Computed values

Compound & Symmetry & Functional & E_form [eV atom⁻¹] \\
\hline
InGa3Al2N6 & Pmm2 & LDA & -0.9 \\
CsRbZn2Sb2 & P-3m1 & PBEsol+D3(BJ) & -0.3 \\